Calculated properties

parallel bilayer of SnSe2 with its upper layer shifted 5/12 of the cell's long diagonal from AbC CaB stacking, sites lettered from the bottom, anions in capitals, AbC AbC is at 1/3 by r2SCAN+rVV10 (remark: not checked against measurements) -> relative energy with respect to AbC AbC stacking 12.17 meV per unit cell, interlayer separation measured between the facing planes of atoms 3.189 Å
monoclinic HfO2(001) between Ti3AlC(001) electrodes, Hf atom (bonded to 5 O at 2.03 to 2.35 Å and 1 Al at 3.03 Å; bonded to the added O; 2.6 Å into the monoclinic HfO2(001) from the electrode's outer plane) at interstitial O (2.1 Å into the monoclinic HfO2(001) from the electrode's outer plane) in a stack by LAK ΔSCF on r2SCAN geometries (remark: atoms' shifts narrowly missed their lab check; one small model of the interface; includes a wider rearrangement of the stack; the stack's own moments are left out; without the defect, a final state screened by an electron from the metal, up to 1 eV under the poorly screened one; a final state screened by an electron from the metal, up to 1 eV under the poorly screened one; the frozen core made Hf's shifts 21% too large in test molecules) -> Hf 4f BE shift vs. the same atom without the defect 0.11 eV